intermediate in the aqueous cleavage of the Si-N bond of Si(OH)3-N(SiH3)2 (a cluster model of silicon nitride) by acetic acid, 3 further explicit waters, etchant at 1 mol/L, associative path; at this point: adduct | ωB97M-V/SMD//B3LYP-D4 | WBI of the Si–N bond to the leaving group: 0.39 | IAO partial charge of the central Si: 1.84 e | IAO charge on the leaving N: -1.10 e